First-principles data

ScPdGa [P-6m2, hexagonal]
functional: PBEsol
elastic stiffness c13: 69.30 GPa
elastic stiffness c33: 119.6 GPa
elastic stiffness c44: 37.68 GPa
ν_VRH: 0.334
longitudinal wave speed cL in a polycrystal: 4.827 km/s
transverse wave speed cT in a polycrystalline solid: 2.412 km/s